Simulation summary

crystal  space group  system  theory  result
BaMnSb2O8  C2/m  spins up-up-down  DFT (PBEsol)  mean distance to the closest neighbouring atom 1.942 Å
BaAgNiAl5  C2/m  +1.5% uniaxial strain along [010], other dimensions held  r2SCAN meta-GGA  mean distance to the closest neighbouring atom 2.573 Å; d_min(Ni–first shell) 2.320 Å; maximum distance from Ni to its first-shell neighbors 2.514 Å